DFT results

crystal & case & theory & remark & result \\
\hline
isolated system of one neutral ruthenium atom and one neutral indium atom & lowest electronic state found, relative to the separated-atom limit & scalar-relativistic ωB97M-V & not checked against measurements & interaction energy (1.4 Å apart) 42.94 eV; interaction energy (1.5 Å apart) 27.78 eV; interaction energy (1.6 Å apart) 17.67 eV; interaction energy (1.8 Å apart) 6.139 eV; interaction energy (2 Å apart) 1.213 eV; interaction energy (2.2 Å apart) -0.819 eV \\
isolated system of one neutral carbon atom and one neutral iron atom & lowest electronic state found, relative to the separated-atom limit & scalar-relativistic PBE0 & not checked against measurements & interaction energy (0.8 Å apart) 49.52 eV; interaction energy (0.9 Å apart) 25.71 eV; interaction energy (1 Å apart) 12.51 eV; interaction energy (1.1 Å apart) 4.983 eV; interaction energy (1.2 Å apart) 0.667 eV; interaction energy (1.3 Å apart) -1.690 eV \\
isolated system of one neutral chlorine atom and one neutral molybdenum atom & lowest electronic state found, relative to the separated-atom limit & scalar-relativistic r2SCAN & not checked against measurements & interaction energy (1.2 Å apart) 47.79 eV; interaction energy (1.3 Å apart) 30.33 eV; interaction energy (1.4 Å apart) 18.87 eV; interaction energy (1.5 Å apart) 11.01 eV; interaction energy (1.6 Å apart) 5.638 eV; interaction energy (1.8 Å apart) -0.447 eV \\
isolated system of one neutral sodium atom and one neutral manganese atom & lowest electronic state found, relative to the separated-atom limit & scalar-relativistic Hartree-Fock & not checked against measurements & interaction energy (1 Å apart) 60.78 eV; interaction energy (1.1 Å apart) 40.73 eV; interaction energy (1.2 Å apart) 27.40 eV; interaction energy (1.3 Å apart) 18.81 eV; interaction energy (1.4 Å apart) 13.39 eV; interaction energy (1.5 Å apart) 9.869 eV \\
isolated system of one neutral iodine atom and one neutral rhenium atom & lowest electronic state found, relative to the separated-atom limit & scalar-relativistic PBE0 & not checked against measurements; lacks spin-orbit coupling, which matters here & interaction energy (1.2 Å apart) 135.1 eV; interaction energy (1.3 Å apart) 89.97 eV; interaction energy (1.4 Å apart) 59.23 eV; interaction energy (1.5 Å apart) 38.78 eV; interaction energy (1.6 Å apart) 24.96 eV; interaction energy (1.8 Å apart) 8.880 eV \\
isolated system of one neutral aluminum atom and one neutral rhenium atom & lowest electronic state found, relative to the separated-atom limit & scalar-relativistic ωB97M-V & not checked against measurements & interaction energy (0.25 Å apart) 9171.8 eV; interaction energy (0.3 Å apart) 5831.7 eV; interaction energy (0.35 Å apart) 3902.7 eV; interaction energy (0.4 Å apart) 2717.5 eV; interaction energy (0.45 Å apart) 1940.3 eV; interaction energy (0.5 Å apart) 1403.7 eV \\
isolated system of one neutral magnesium atom and one neutral titanium atom & lowest electronic state found, relative to the separated-atom limit & scalar-relativistic r2SCAN & not checked against measurements & interaction energy (0.15 Å apart) 9351.2 eV; interaction energy (0.2 Å apart) 5352.1 eV; interaction energy (0.25 Å apart) 3359.1 eV; interaction energy (0.3 Å apart) 2279.2 eV; interaction energy (0.35 Å apart) 1624.6 eV; interaction energy (0.4 Å apart) 1142.3 eV \\
isolated system of one neutral silicon atom and one neutral selenium atom & lowest electronic state found, relative to the separated-atom limit & scalar-relativistic CCSD(T) & not checked against measurements & interaction energy (0.5 Å apart) 969.3 eV; interaction energy (0.6 Å apart) 551.0 eV; interaction energy (0.7 Å apart) 316.7 eV; interaction energy (0.8 Å apart) 192.7 eV; interaction energy (0.9 Å apart) 123.4 eV; interaction energy (1 Å apart) 81.38 eV \\